Simulation summary

In the lab, Mg0.5Zn0.5O (alloy) shows a band gap of 4.5 eV (film, metastable solid solution).
Q: What does HSE06 give for ordered Mg0.5Zn0.5O in P-3m1, #164 (under an applied pressure of 10 GPa)?
A: The theoretical band gap is 4.0 eV.